First-principles data

## Zr8Re (space group R-3), no spin
r2SCAN results
calculated band gap: 0.00 eV

## ordered Mg$_{0.5}$Zn$_{0.5}$AlSbTe (space group No. 4)
r2SCAN results
energy of formation: -0.51 eV/atom

## MoO$_2$Cl$_2$ (molybdenum dioxydichloride) (space group No. 155)
HSE06 results
calculated least direct gap: 3.47 eV
calculated band gap with spin-orbit coupling: 3.39 eV

## K$_4$Ni$_3$F$_{10}$ (space group No. 139)
r2SCAN+U results
shear modulus: 35 GPa
Young's modulus: 90 GPa